We ran rev-vdW-DF2 on one niobium atom incorporated on the titanium sublattice of C54-type TiSi2 at 1.0 Å below the silicon-terminated (111) face (lattice parameters a < b < c) (remark: this method missed its lab check on pure metals; the clean surface is partly reconstructed) and found that its substitution energy of Nb for Ti relative to bulk Nb and bulk Ti is 0.24 eV.

When In in place of one Al atom 2.8 Å below the Al-terminated RuAl(100) surface is calculated with BEEF-vdW on rescaled rev-vdW-DF2 geometries (remark: the same calculation in rev-vdW-DF2 missed its lab check on pure metals), the E_form(In_Al) with respect to InH3(g) − 3/2 H2(g) and solid Al is 0.04 eV and the energy of the impurity at this site relative to the same kind of site 5.8 Å deep (negative means more stable here) is -0.10 eV.

When substitutional Na on the Ti site in amorphous TiSi (site average) is calculated with PBEsol on r²SCAN geometries (remark: not checked against measurements; a learned potential made the glass), the site-substitution energy against elemental bulk Na and Ti is 2.48 eV.

We ran BEEF-vdW on rescaled rev-vdW-DF2 geometries on substitutional Ru on one Si site 0.5 Å below the Si-terminated (112) surface of tetragonal WSi2 (remark: the same calculation in rev-vdW-DF2 missed its lab check on pure metals) and found that its substitution energy of Ru for Si relative to bulk Ru and bulk Si is 0.41 eV and its energy of the impurity at this site relative to the same kind of site 4.4 Å deep (negative means more stable here) is -1.98 eV.

We ran RPBE on rescaled rev-vdW-DF2 geometries on one arsenic atom incorporated on the aluminum sublattice in the outermost plane of the aluminum-terminated (110) face of Al3Ta (remark: the same calculation in rev-vdW-DF2 missed its lab check on pure metals) and found that its E_form(As_Al) with respect to AsH3(g) − 3/2 H2(g) and solid Al is -0.69 eV and its energy of the impurity at this site relative to the same kind of site 5.3 Å deep (negative means more stable here) is -1.31 eV.

When the Cu_Si defect 0.6 Å beneath the Co/Si-terminated (100) surface of CoSi is calculated with BEEF-vdW on rescaled rev-vdW-DF2 geometries (remark: the same calculation in rev-vdW-DF2 missed its lab check on pure metals; the clean slab may be magnetic), the substitution energy of Cu for Si relative to bulk Cu and bulk Si is 1.51 eV.

When B substituting for one Si atom in the top layer of the Ni/Si-terminated NiSi(111) surface (axes chosen so that b < a < c) is calculated with BEEF-vdW on rescaled rev-vdW-DF2 geometries (remark: the same calculation in rev-vdW-DF2 missed its lab check on pure metals), the E_form(B_Si) with respect to BH3(g) − 3/2 H2(g) and solid Si is -0.09 eV and the energy of the impurity at this site relative to the same kind of site 4.9 Å deep (negative means more stable here) is -0.54 eV.

We ran RPBE on rescaled rev-vdW-DF2 geometries on Si in place of one Mo atom 5.0 Å below the Si-terminated tetragonal MoSi2(112) surface (remark: the same calculation in rev-vdW-DF2 missed its lab check on pure metals) and found that its substitution energy of Si for Mo relative to bulk Si and bulk Mo is 4.02 eV.

When substitutional Na on the Ta site in amorphous Cu50Ta50 (site average) is calculated with RPBE on r²SCAN geometries (remark: not checked against measurements; a learned potential made the glass; only 2 sites gave a value), the site-substitution energy against elemental bulk Na and Ta is 2.51 eV.

We ran BEEF-vdW on rescaled rev-vdW-DF2 geometries on C substituting for one Al atom in the top layer of Al/Ni-terminated NiAl(110) (structural relaxation displaces carbon from the site) (remark: the same calculation in rev-vdW-DF2 missed its lab check on pure metals) and found that its C-on-Al formation energy E_form (chemical potentials: gas-phase CH4 − 2 H2 for C, elemental solid for Al) is 4.66 eV.

We ran r2SCAN meta-GGA on Cu on W's site in amorphous Ta40W35Si25 (mean over sites) (remark: not checked against measurements; a learned potential made the glass; only 2 sites gave a value) and found that its site-substitution energy against elemental bulk Cu and W is 0.19 eV.

When fluorine incorporated at one Si lattice site 1.5 Å beneath the IrSi(011) surface (Si-terminated) (axes chosen so that b < a < c) is calculated with RPBE on rescaled rev-vdW-DF2 geometries (remark: the same calculation in rev-vdW-DF2 missed its lab check on pure metals; metastable, as a structure with a displaced host atom lies over 1 eV lower), the substitution energy of F for Si (F referenced to gas-phase HF minus ½ H2, Si to solid Si) is 4.49 eV and the energy of the impurity at this site relative to the same kind of site 4.5 Å deep (negative means more stable here) is -0.17 eV.

We ran rev-vdW-DF2 on N in place of one Rh atom 5.2 Å below the Rh(110) surface (N relaxes off the site) (remark: this method missed its lab check on pure metals) and found that its E_form(N_Rh) with respect to NH3(g) − 3/2 H2(g) and solid Rh is 3.39 eV.

When Ti in place of one Al atom 2.2 Å below the Al/Ir-terminated IrAl(110) surface is calculated with r²SCAN+rVV10 on rescaled rev-vdW-DF2 geometries (remark: the same calculation in rev-vdW-DF2 missed its lab check on pure metals), the substitution energy of Ti for Al relative to bulk Ti and bulk Al is -0.34 eV and the energy of the impurity at this site relative to the same kind of site 4.4 Å deep (negative means more stable here) is -0.33 eV.

When germanium replacing one host atom in the outermost plane of the aluminum (111) surface is calculated with BEEF-vdW on rescaled rev-vdW-DF2 geometries (remark: the same calculation in rev-vdW-DF2 missed its lab check on pure metals), the substitution energy of Ge for Al relative to bulk Ge and bulk Al is 0.11 eV and the energy of the impurity at this site relative to the same kind of site 4.7 Å deep (negative means more stable here) is -0.40 eV.

When Si-terminated ZrSi2(021) with one Zr atom 4.3 Å below the surface replaced by Cl (axes c < a < b, Cl relaxes off the site) is calculated with r²SCAN+rVV10 on rescaled rev-vdW-DF2 geometries (remark: the same calculation in rev-vdW-DF2 missed its lab check on pure metals), the substitution energy of Cl for Zr (Cl referenced to gas-phase HCl minus ½ H2, Zr to solid Zr) is 6.51 eV and the energy of the impurity at this site relative to the same kind of site 4.6 Å deep (negative means more stable here) is 0.75 eV.

We ran rev-vdW-DF2 on Ru in place of one Mo atom 4.4 Å below the Mo(110) surface (remark: this method missed its lab check on pure metals) and found that its substitution energy of Ru for Mo relative to bulk Ru and bulk Mo is 0.61 eV.

When substitutional F on the Ta site 3.7 Å below the N-terminated ε-TaN(10-11) surface (structural relaxation displaces fluorine from the site) is calculated with RPBE on rescaled rev-vdW-DF2 geometries (remark: the same calculation in rev-vdW-DF2 missed its lab check on pure metals; metastable, as a structure with a displaced host atom lies lower), the substitution energy of F for Ta (F referenced to gas-phase HF minus ½ H2, Ta to solid Ta) is 3.63 eV.

We ran r²SCAN+rVV10 on rescaled rev-vdW-DF2 geometries on a single Ni dopant replacing a host atom 2.3 Å under the Pt(111) surface (remark: the same calculation in rev-vdW-DF2 missed its lab check on pure metals; magnetic, but relaxed without spin) and found that its substitution energy E_sub (Ni from FM bulk Ni, Pt to bulk Pt) is -0.21 eV.

When the Ge_Sc defect 2.6 Å beneath the Al/Sc-terminated (111) surface of Al3Sc is calculated with BEEF-vdW on rescaled rev-vdW-DF2 geometries (remark: the same calculation in rev-vdW-DF2 missed its lab check on pure metals), the substitution energy of Ge for Sc relative to bulk Ge and bulk Sc is 2.56 eV and the energy of the impurity at this site relative to the same kind of site 4.9 Å deep (negative means more stable here) is -0.46 eV.

When one boron atom incorporated in gamma-phase TiAl at the aluminum lattice site 5.5 Å below the (110) surface terminated by aluminum (hkl relative to the axes of the 4-atom unit cell) is calculated with BEEF-vdW on rescaled rev-vdW-DF2 geometries (remark: the same calculation in rev-vdW-DF2 missed its lab check on pure metals), the E_form(B_Al) with respect to BH3(g) − 3/2 H2(g) and solid Al is 0.78 eV.

When Rh on Ru's site in amorphous Ru46W28N26 (mean over sites) is calculated with PBEsol on r²SCAN geometries (remark: not checked against measurements; a learned potential made the glass; only 2 sites gave a value), the site-substitution energy against elemental bulk Rh and Ru is -0.03 eV.

When Sn in place of one Ir atom 2.2 Å below the stepped Ir(211) surface is calculated with r²SCAN+rVV10 on rescaled rev-vdW-DF2 geometries (remark: the same calculation in rev-vdW-DF2 missed its lab check on pure metals), the substitution energy referenced to solid α-Sn and solid Ir is 0.23 eV and the energy of the impurity at this site relative to the same kind of site 4.6 Å deep (negative means more stable here) is -0.45 eV.

We ran r²SCAN+rVV10 on rescaled rev-vdW-DF2 geometries on a single Zr dopant replacing a host atom 2.1 Å under the Ru(0001) surface (remark: the same calculation in rev-vdW-DF2 missed its lab check on pure metals) and found that its substitution energy of Zr for Ru relative to bulk Zr and bulk Ru is -0.77 eV and its energy of the impurity at this site relative to the same kind of site 4.2 Å deep (negative means more stable here) is -0.52 eV.